compound	symmetry	system	theory	remark	energy of defect formation with the Fermi level at the gap centre [eV]	preferred defect charge q with the electron chemical potential at mid-gap [e]	charge-state +1 formation energy (E_F at the VB maximum) [eV]	charge-state -1 formation energy (E_F at the VB maximum) [eV]
Si2ON2 (disilicon dinitride oxide)	#36	hydrogen atom occupying an oxygen lattice site, with the pure elements as reservoirs	HSE06 hybrid DFT	not checked against measurements	6.36	1	3.06	10.55